We ran DFT-r2SCAN on an O atom (bonded to 1 In, 1 Ga and 1 Zn; 3.92 Å from the defect) at an O vacancy (charge 0; the missing O was bonded to 3 In and 1 Ga; nearest metals In at 1.5 Å, In at 1.9 Å, Ga at 2.4 Å, In at 2.8 Å and Zn at 3.2 Å) in non-crystalline In–Ga–Zn oxide with [In]:[Ga]:[Zn] = 2:1:1 (remark: not checked against measurements; a learned potential made the glass; includes a lasting rearrangement of the glass; with the core hole its sign may differ) and found that its initial-state oxygen 1s core-electron binding energy minus its mean value in the film without defects is 0.13 eV and its defect-induced initial-state shift in the O 1s binding energy of the same atom is 0.07 eV.
When an O atom (bonded to 2 In, 1 Ga and 1 Zn; 3.76 Å from the defect) at an O vacancy holding one H (charge +1; as H on metal; the missing O was bonded to 1 In, 1 Ga and 2 Zn; nearest metals Ga at 1.9 Å, Zn at 2.1 Å, Zn at 2.5 Å, In at 2.6 Å and Ga at 3.5 Å) in melt-quenched amorphous InGaZnO4 (quench rate 3 K/ps) is calculated with DFT-r2SCAN (remark: not checked against measurements; a learned potential made the glass; without the cell's charged background, about 0.2 eV higher per unit of positive charge; with the core hole its sign may differ), the initial-state oxygen 1s core-electron binding energy minus its mean value in the film without defects is 0.35 eV and the defect-induced initial-state shift in the O 1s binding energy of the same atom is 0.04 eV.
We ran DFT-r2SCAN on an O atom (bonded to 1 In and 2 Ga; 3.09 Å from the defect) at an O vacancy (charge +2; the missing O was bonded to 1 In and 2 Ga; nearest metals Ga at 2.6 Å, In at 2.7 Å, Ga at 3.1 Å, Ga at 3.3 Å and Zn at 3.4 Å) in amorphous In-Ga-Zn oxide (In:Ga:Zn = 1:4:1) (remark: not checked against measurements; a learned potential made the glass; includes a lasting rearrangement of the glass; without the cell's charged background, about 0.2 eV higher per unit of positive charge; with the core hole its sign may differ) and found that its initial-state oxygen 1s core-electron binding energy minus its mean value in the film without defects is 0.53 eV and its defect-induced initial-state shift in the O 1s binding energy of the same atom is 0.30 eV.
When an O atom (bonded to 1 In and 2 Ga; 2.82 Å from the defect) at interstitial H (charge -1; as H on metal; nearest metals In at 1.9 Å, In at 1.9 Å, Ga at 2.7 Å, Ga at 2.8 Å and Ga at 3.3 Å) in amorphous In-Ga-O with In:Ga = 1:2 is calculated with DFT-r2SCAN (remark: not checked against measurements; a learned potential made the glass; usually not the lowest form at this charge; without the cell's charged background, about 0.2 eV higher per unit of positive charge; with the core hole its sign may differ), the initial-state oxygen 1s core-electron binding energy minus its mean value in the film without defects is -0.51 eV and the defect-induced initial-state shift in the O 1s binding energy of the same atom is -0.10 eV.
We ran DFT-r2SCAN on an O atom (bonded to 2 Ga and 1 Zn; 2.98 Å from the defect) at an O vacancy holding one H (charge +1; as H on metal; the missing O was bonded to 3 Ga; nearest metals Ga at 1.7 Å, Ga at 2.0 Å, Ga at 2.7 Å, Zn at 3.2 Å and Zn at 3.2 Å) in amorphous Ga-Zn-O with Ga:Zn = 1:1 (remark: not checked against measurements; a learned potential made the glass; without the cell's charged background, about 0.2 eV higher per unit of positive charge; with the core hole its sign may differ) and found that its initial-state oxygen 1s core-electron binding energy minus its mean value in the film without defects is 0.16 eV and its defect-induced initial-state shift in the O 1s binding energy of the same atom is -0.26 eV.
We ran DFT-r2SCAN on an O atom (bonded to 1 Ga and 2 Zn; to 1 In, 1 Ga and 2 Zn without the defect; 2.91 Å from the defect) at interstitial H (charge -1; as H on metal; nearest metals Zn at 1.6 Å, Zn at 1.6 Å, In at 2.7 Å, Zn at 3.1 Å and Zn at 3.2 Å) in non-crystalline In–Ga–Zn oxide with [In]:[Ga]:[Zn] = 1:3:6 (remark: not checked against measurements; a learned potential made the glass; usually not the lowest form at this charge; includes a lasting rearrangement of the glass; without the cell's charged background, about 0.2 eV higher per unit of positive charge; with the core hole its sign may differ) and found that its initial-state oxygen 1s core-electron binding energy minus its mean value in the film without defects is -0.57 eV and its defect-induced initial-state shift in the O 1s binding energy of the same atom is -0.55 eV.
When an O atom (bonded to 2 In and 1 Zn; to 3 In and 1 Zn without the defect; 1.55 Å from the defect) at interstitial H (charge +1; as a hydroxyl; nearest metals Zn at 2.4 Å, Zn at 2.5 Å, Zn at 2.5 Å, Zn at 2.5 Å and In at 2.6 Å) in amorphous In-Zn oxide (In:Zn = 1:3) is calculated with DFT-r2SCAN (remark: not checked against measurements; a learned potential made the glass; without the cell's charged background, about 0.2 eV higher per unit of positive charge; with the core hole its sign may differ), the initial-state oxygen 1s core-electron binding energy minus its mean value in the film without defects is 0.01 eV and the defect-induced initial-state shift in the O 1s binding energy of the same atom is 0.14 eV.
When an O atom (bonded to 1 In, 2 Ga and 1 Zn; 3.02 Å from the defect) at an O vacancy (charge +2; the missing O was bonded to 1 In and 2 Ga; nearest metals Ga at 2.2 Å, In at 2.6 Å, Ga at 3.0 Å, Zn at 3.4 Å and In at 3.5 Å) in non-crystalline In–Ga–Zn oxide with [In]:[Ga]:[Zn] = 1:3:2 is calculated with DFT-r2SCAN (remark: not checked against measurements; a learned potential made the glass; includes a lasting rearrangement of the glass; without the cell's charged background, about 0.2 eV higher per unit of positive charge; with the core hole its sign may differ), the initial-state oxygen 1s core-electron binding energy minus its mean value in the film without defects is 0.60 eV and the defect-induced initial-state shift in the O 1s binding energy of the same atom is -0.06 eV.
When an O atom (bonded to 2 In, 1 Ga and 1 Zn; 3.61 Å from the defect) at interstitial H (charge -1; as a hydroxyl; nearest metals Zn at 2.3 Å, Zn at 2.4 Å, Ga at 2.7 Å, Zn at 2.7 Å and Ga at 2.7 Å) in non-crystalline In–Ga–Zn oxide with [In]:[Ga]:[Zn] = 2:2:1 is calculated with DFT-r2SCAN (remark: not checked against measurements; a learned potential made the glass; the structure isn't a minimum in HSE06; metals trap two of the electrons, and in HSE06 such forms are almost never as stable as charge +1; without the cell's charged background, about 0.2 eV higher per unit of positive charge; with the core hole its sign may differ), the initial-state oxygen 1s core-electron binding energy minus its mean value in the film without defects is 0.17 eV and the defect-induced initial-state shift in the O 1s binding energy of the same atom is 0.28 eV.
When an O atom (bonded to 3 In and 1 Zn; 2.93 Å from the defect) at interstitial H (charge -1; as H on metal; nearest metals Zn at 1.7 Å, Zn at 1.9 Å, In at 2.2 Å, Zn at 2.7 Å and Ga at 3.5 Å) in non-crystalline In–Ga–Zn oxide with [In]:[Ga]:[Zn] = 1:1:2 is calculated with DFT-r2SCAN (remark: not checked against measurements; a learned potential made the glass; usually not the lowest form at this charge; without the cell's charged background, about 0.2 eV higher per unit of positive charge; with the core hole its sign may differ), the initial-state oxygen 1s core-electron binding energy minus its mean value in the film without defects is -0.05 eV and the defect-induced initial-state shift in the O 1s binding energy of the same atom is -0.29 eV.
We ran DFT-r2SCAN on interstitial H (charge -1) in amorphous In-Zn-O with In:Zn = 5:1 (remark: not checked against measurements; a learned potential made the glass; without the cell's charged background, about 0.2 eV higher per unit of positive charge; with the core hole its sign may differ; some sites include a lasting rearrangement of the glass; most sites probably have a lower form) and found that its defect-induced change in the average initial-state 1s binding energy of the same oxygen atoms within 4 Å of the defect (mean across 8 sites) is -0.09 eV, its initial-state ΔEB(O 1s) (mean for the defect's O neighbors within 4 Å, referenced to the same atoms in the defect-free cell, lowest of 8 sites) is -0.24 eV and its initial-state O 1s core-level shift (CLS) in binding energy, averaged over O within a 4 Å radius of the defect versus the same atoms in the pristine host, highest among 8 defect sites is 0.01 eV.
We ran DFT-r2SCAN on an O atom (bonded to 4 Zn; 2.42 Å from the defect) at interstitial H (charge -1; as H on metal; nearest metals In at 1.8 Å, Zn at 1.9 Å, In at 2.5 Å, In at 2.8 Å and Zn at 2.8 Å) in amorphous In-Zn-O with In:Zn = 1:1 (remark: not checked against measurements; a learned potential made the glass; usually not the lowest form at this charge; without the cell's charged background, about 0.2 eV higher per unit of positive charge; with the core hole its sign may differ) and found that its initial-state oxygen 1s core-electron binding energy minus its mean value in the film without defects is -0.07 eV and its defect-induced initial-state shift in the O 1s binding energy of the same atom is 0.17 eV.